Calculated properties

In6P5As in C222, -1.6% biaxial strain in the (001) plane by PET-MAD-S 1.6 (machine-learned potential) => elastic strain energy 3.372 meV per atom, average in-plane normal stress (+ tensile, − compressive) -1.306 GPa
Hf3MoN2 in #38, +2.4% strain applied along the [001] axis by PET-OMat-S (machine-learned potential) => elastic strain energy 7.441 meV per atom, stress along the uniaxial loading direction (positive for tension) 5.871 GPa
GaAlN2 in P3m1, +2.25% shear strain between [11-20] and [1-100] by LDA => elastic strain energy 2.015 meV per atom, τ_shear 2.692 GPa
ZrSnSe4, free-standing 2D crystal, +1.5% in-plane biaxial strain by PBE => elastic strain energy 4.069 meV per atom, average in-plane stress (tensile positive) 0.982 N/m
marcasite-type RuSb2 in Pnnm, -1.2% biaxial strain in the (001) plane by PET-MAD-S 1.6+D3(BJ) (machine-learned potential) => elastic strain energy 6.732 meV per atom, average in-plane normal stress (+ tensile, − compressive) -4.341 GPa
AlIn2GaN4 in #8, under +0.75% shear between [010] and [100] by GFN1-xTB (tight binding) => elastic strain energy 0.082 meV per atom, τ_shear 0.238 GPa
Ge4Se3Te in #6, (001)-plane biaxial strain: -1.2% by r²SCAN+rVV10 => elastic strain energy 2.228 meV per atom, average in-plane normal stress (+ tensile, − compressive) -1.131 GPa
2H-CuAlO2 in #194, (0001)-plane biaxial strain: -3.6% by PBE => elastic strain energy 30.11 meV per atom, average in-plane normal stress (+ tensile, − compressive) -14.07 GPa
CoNiSi4 in C2/m, +2% biaxial strain in the (001) plane by LDA => elastic strain energy 8.311 meV per atom, average in-plane normal stress (+ tensile, − compressive) 5.447 GPa
GeBiSbTe4 in R3m, +1.5% shear strain between [1-100] and [11-20] by rev-vdW-DF2 => elastic strain energy 0.630 meV per atom, τ_shear 0.415 GPa
HfTiGe2 in Pmma, +3.6% biaxial strain in the (001) plane by PBEsol (remark: doubtful) => elastic strain energy 24.86 meV per atom
hcp Cu, (11-20)-plane biaxial strain: +3% by PBEsol (remark: doubtful) => elastic strain energy 13.61 meV per atom, average in-plane normal stress (+ tensile, − compressive) 8.408 GPa